Mo at the [1-100](11-24) STGB in hcp Ru (tilt axis [1-100], boundary plane (11-24)), 0.65 nm² per solute atom by r²SCAN (remark: not checked against measurements; the host has moments that may be an artifact) -> surface segregation energy from a substitutional site in bulk Ru, solute at its most stable site on either fracture surface (negative if bound) -0.22 eV